r²SCAN run on Y₄Ga₂N, (001) slab, approximately 15 Å thick, indexed in the unit cell of the ordered structure finished: vacuum work function = 2.83 eV
r²SCAN run on Zr₂TiN(010) surface [Immm, No. 71], 4.1 Å slab finished: vacuum work function = 3.15 eV
GGA-PBEsol run on Nb3WMo8 [Immm], (001) surface, 4.7 Å film finished: vacuum work function = 4.00 eV
GGA-PBEsol run on Sn₂Te₂Se, Br(Se) in a sheet, 1 out of 7 finished: vacuum work function = 4.82 eV
r²SCAN+D3(BJ) run on Ca4Ag2Ga [R-3m], (10-11) surface, 8.8 Å film finished: vacuum work function = 2.70 eV
DFT-LDA run on SrCu₂In₅(010) surface [C2/m, No. 12], 7.8 Å slab finished: vacuum work function = 4.19 eV
GGA-PBEsol run on Pd₃Ni₇(100) surface [C2/m, No. 12], 12.7 Å slab finished: vacuum work function = 4.70 eV
SOGGA run on Cr₄Al, (110) slab, ~9 Å thick ({310} of the parent cubic lattice), outermost Cr replaced by Mo finished: vacuum work function = 3.64 eV
r²SCAN run on Y₃PtPd₂Sn₃(101̄0) surface [P6̄2m, No. 189], 6.4 Å slab finished: vacuum work function = 3.21 eV
vdW-DF3-opt1 run on aluminium arsenate(100) surface [Cmmm, No. 65], 15.0 Å slab finished: vacuum work function = 7.82 eV
optB86b-vdW+U run on HfTi2O [Cmmm], (100) surface, 11.4 Å film finished: vacuum work function = 4.13 eV
N12 run on Ti₃CuZn₂(110) surface [P4/mmm, No. 123], 5.9 Å slab finished: vacuum work function = 3.53 eV
r²SCAN+SOC run on Sc₄PtAu₂Zn(112̄0) surface [R3̄m, No. 166], 9.4 Å slab finished: vacuum work function = 3.69 eV
HSE run on TiZn(101) surface [P4/mmm, No. 123], 13.5 Å slab finished: vacuum work function = 4.37 eV
rev-vdW-DF2 run on Ni₂AsSe₂ [P6₃/mmc, No. 194], 2D form, 1L finished: vacuum work function = 5.37 eV
r²SCAN+rVV10+SOC run on HfZr2C3 [P-3m1], (10-10) surface, 8.5 Å film finished: vacuum work function = 3.66 eV